r2SCAN+rVV10 predicts that a Zn atom (bonded to 2 C, and to 2 O of the surface) of intact adsorbed ZnEt2 on clean m-HfO$_2$($\bar{1}$11) (coverage 0.76 per nm²) has a d$_{min}$(Zn–C) of 1.98 Å, a longest Zn-C bond distance of 2.03 Å, a minimum Zn–O bond distance to the substrate of 2.07 Å, a maximum bond length r$_{max}$(Zn–O_surf) of 2.26 Å and a vertical distance above the highest heavy atom of the adsorbate-free surface of 1.2 Å. r2SCAN+rVV10 gives a Zn atom (bonded to 2 C, and to O of the surface) of intact adsorbed ZnMe2 on a-InGaZnO$_4$ functionalized with OH at 6.9 groups/nm² (coverage 0.86 per nm²) (remark: one small patch, and a learned potential made the glass; the surface is metastable, as it has a lower form) a d$_{min}$(Zn–C) of 1.95 Å, a longest Zn-C bond distance of 1.97 Å, an adsorbate–substrate bond distance d(Zn–O) of 2.12 Å and a vertical distance above the highest heavy atom of the adsorbate-free surface of 0.3 Å. r2SCAN+rVV10 predicts that a Zn atom (bonded to 2 C, and to 2 Si and Ni of the surface) of intact adsorbed ZnMe2 on bare NiSi (010) substrate (Pnma axes, b < a, c) (coverage 0.89 per nm²) (remark: the thin slab distorts; the surface is metastable, as it has a lower form; at best metastable, as a reacted form is lower) has a d$_{min}$(Zn–C) of 2.00 Å, a longest Zn-C bond distance of 2.08 Å, a minimum Zn–Si bond distance to the substrate of 2.44 Å, a maximum bond length r$_{max}$(Zn–Si_surf) of 2.56 Å, an adsorbate–substrate bond distance d(Zn–Ni) of 2.51 Å and a vertical distance above the highest heavy atom of the adsorbate-free surface of 1.5 Å.